Calculated properties

Crystal  Case  Method  Remark  Arrhenius activation energy of molecular desorption at 250 °C [eV]  Base-10 logarithm of the rate constant for desorption of the intact molecule in s⁻¹ at 150 °C  Base-10 logarithm of the rate constant for desorption of the intact molecule in s⁻¹ at 250 °C  Base-10 logarithm of the rate constant for desorption of the intact molecule in s⁻¹ at 350 °C
amorphous HfO$_2$ surface with an OH density of 6.7 nm⁻²  (cyclopentadienyl)trimethoxohafnium adsorbed on a full inhibitor layer of aniline (bound by aniline + OH* → C6H6N* + H2O; 4.2 per nm²), less one molecule per cell,, surface cell area 1.19 nm²  transition-state theory on HSE06-D3(BJ)//r²SCAN+rVV10  not checked against measurements; it binds more strongly between the inhibitors; one patch of a glass that a learned potential made; rates may be too high at low temperature; with estimated vibrations  0.96  6.9  9.1  10.6